Within DD-RSH-CAM, the C interstitial in cubic AlGa<sub>3</sub>P<sub>4</sub> (P-43m) (ordered phase of the alloy) is found to have a minimum C–P interatomic distance in charge state +2 of 1.74 Å, a minimum C–P interatomic distance in charge state +1 of 1.77 Å, a minimum C–P interatomic distance in charge state 0 of 1.69 Å and a minimum C–P interatomic distance in charge state -1 of 1.75 Å.